DFT results

formula & space group & system & functional & DMFT gap in the paramagnetic phase [eV] & largest long-lived local moment of the paramagnet along a single axis from dynamical mean-field theory [Bohr magnetons] & largest single-axis instantaneous local moment from dynamical mean-field theory [Bohr magnetons] \\
\hline
FeMg3O4 & C2/m & double counting: following, kelvin: 600 & PBEsol+DMFT at 600 K, paramagnetic & 3.6 & 3.86 & 3.88 \\
Cr2BaO4 & Pmmn & double counting: following, kelvin: 600 & r2SCAN+DMFT at 600 K, paramagnetic & 2.9 & 2.90 & 3.04 \\
spinel Ti2MnO4 & - & double counting: following, kelvin: 600 & r2SCAN+DMFT at 600 K, paramagnetic & 0.0 & 4.76 & 4.79 \\